Simulation summary

According to SevenNet-0 (machine-learned potential), a (10-10)-oriented surface of NbTa6 in No. 148 (d_slab = 10.6 Å) has a specific surface energy of 2.43 J/m². At the DFT-PBEsol level, a (001)-oriented surface of BeLiN in No. 14 (d_slab = 7.1 Å) shows a specific surface energy of 2.58 J/m². At the PET-OMAD-S (machine-learned potential) level, a (110)-oriented surface of GeMg4Rh5 in No. 123 (d_slab = 4.3 Å) shows a specific surface energy of 1.52 J/m². According to r2SCAN+rVV10, a (100)-oriented surface of CaIrNiP2 in No. 119 (d_slab = 3.9 Å) has a specific surface energy of 1.27 J/m². According to PET-OMAD-S (machine-learned potential), a (100)-oriented surface of Ga3V5 in No. 119 (d_slab = 3.6 Å) has a specific surface energy of 2.15 J/m². According to DFT-HSE06, a (110)-oriented surface of MgO4S in No. 141 (d_slab = 7.0 Å) has a specific surface energy of 0.39 J/m². At the DFT-HSE06 level, a (001)-oriented surface of alpha-Rb2Te in No. 62 (d_slab = 10.9 Å) shows a specific surface energy of 0.18 J/m². At the DFT-PBEsol level, the (100) surface of MgHgTe2 in Pmn21 (9.2 Å film) shows a specific surface energy of 0.26 J/m². According to r2SCAN+SOC, a (100)-oriented surface of Bi4Sc5Se in No. 139 (d_slab = 8.3 Å) (remark: doubtful: it includes the strain energy of another functional's geometry) has a specific surface energy of 0.91 J/m². According to optB88-vdW, a (001)-oriented surface of AuGa6Ru5 in No. 71 (d_slab = 19.1 Å) (remark: doubtful: it includes the strain energy of another functional's geometry) has a specific surface energy of 1.68 J/m². At the DFT-HSE06 level, a (010)-oriented surface of C4HfMoNb2 in No. 12 (d_slab = 4.7 Å) (remark: doubtful: it includes the strain energy of another functional's geometry) shows a specific surface energy of 3.33 J/m². According to DFT (LDA), a (100)-oriented surface of Au2RhY in No. 139 (d_slab = 8.0 Å) has a specific surface energy of 1.92 J/m². According to DFT (LDA), a (10-10)-oriented surface of beta-Ca3N2 (d_slab = 7.1 Å) (remark: doubtful: it includes the strain energy of another functional's geometry) has a specific surface energy of 1.06 J/m². At the DFT-PBEsol level, a (100)-oriented surface of InPt2Ti2 in No. 127 (d_slab = 7.4 Å) shows a specific surface energy of 2.07 J/m². According to DFT-HSE06, a (110)-oriented surface of Nb5V in No. 12 (d_slab = 6.1 Å) (remark: doubtful: it includes the strain energy of another functional's geometry) has a specific surface energy of 2.51 J/m². At the optB88-vdW level, the (11-20) surface of BaSrNCl in R3m (15.7 Å film) (remark: doubtful: it includes the strain energy of another functional's geometry) shows a specific surface energy of 0.76 J/m². At the SG4 level, a (100)-oriented surface of CaCu2O3 in No. 59 (d_slab = 4.1 Å) (remark: doubtful: it includes the strain energy of another functional's geometry) shows a specific surface energy of 0.81 J/m². According to DFT-r2SCAN, a (11-20)-oriented surface of LaRhSr2 in No. 160 (d_slab = 10.4 Å) has a specific surface energy of 0.53 J/m². At the PET-OMAD-S (machine-learned potential) level, a (100)-oriented surface of Hf5In2Nb in No. 139 (d_slab = 8.7 Å) shows a specific surface energy of 1.48 J/m². According to DFT-r2SCAN, a (001)-oriented surface of BrHIn in No. 12 (d_slab = 13.4 Å) has a specific surface energy of 0.08 J/m². At the DFT (LDA) level, a (001)-oriented surface of GeMnSc in No. 129 (d_slab = 20.2 Å) (remark: doubtful: it includes the strain energy of another functional's geometry) shows a specific surface energy of 1.14 J/m². According to DFT-PBEsol, a (10-10)-oriented surface of hexagonal ILiO3 (d_slab = 4.7 Å) has a specific surface energy of 0.27 J/m². At the DFT-HSE06 level, a (100)-oriented surface of stannite Cu2GeHgS4 in No. 121 (d_slab = 10.9 Å) (remark: doubtful: it includes the strain energy of another functional's geometry) shows a specific surface energy of 0.87 J/m². According to r2SCAN+SOC, a (100)-oriented surface of NbPd in No. 12 (d_slab = 18.1 Å) has a specific surface energy of 1.93 J/m². According to DFT-r2SCAN, a (10-10)-oriented surface of InS2Te in No. 166 (d_slab = 6.5 Å) (remark: doubtful: the reference from which the result counts may be unsound) has a specific surface energy of 0.40 J/m². According to DFT-PBEsol, a (100)-oriented surface of AgPt2Zn2 in No. 127 (d_slab = 3.7 Å) has a specific surface energy of 1.63 J/m². According to MS1, a (11-20)-oriented surface of GaHPRb in No. 156 (d_slab = 7.9 Å) (remark: doubtful: it includes the strain energy of another functional's geometry) has a specific surface energy of 0.36 J/m². At the HISS level, the (001) surface of Sc3Te2Se2 in C2/m (13.6 Å film) (remark: doubtful: it includes the strain energy of another functional's geometry) shows a specific surface energy of 0.33 J/m². According to DFT-HSE06, a (010)-oriented surface of Ca3Ga4Ni2 in No. 12 (d_slab = 4.3 Å) (remark: doubtful: it includes the strain energy of another functional's geometry) has a specific surface energy of 0.90 J/m². According to DFT-PBEsol, a (001)-oriented surface of Ge2Pt3Si2 in No. 12 (d_slab = 5.0 Å) has a specific surface energy of 1.16 J/m². At the DFT-HSE06 level, the (110) surface of Ru3PtGeSi3 in P4mm (6.3 Å film) (remark: doubtful: it includes the strain energy of another functional's geometry) shows a specific surface energy of 1.13 J/m². According to r2SCAN+D4, a (001)-oriented surface of AuPSr in No. 198 (d_slab = 9.8 Å) has a specific surface energy of 0.88 J/m².